Calculated properties

We ran HSE06 on In2Ga3Al2As7 (R3m) and found that its formation energy is -0.47 eV per atom.
When Hg3S2Se (P-4m2) is calculated with MACE-MPA-0 (machine-learned potential) (remark: without LO-TO splitting), the highest zone-center phonon frequency is 239 cm⁻¹.
We ran HSE06 on CaAg2SnSe4 (I-42m) and found that its theoretical band gap is 1.60 eV.
When MnFe2Ni (P4/mmm) is calculated with MACE-MPA-0 (machine-learned potential), the formation energy is 0.02 eV per atom.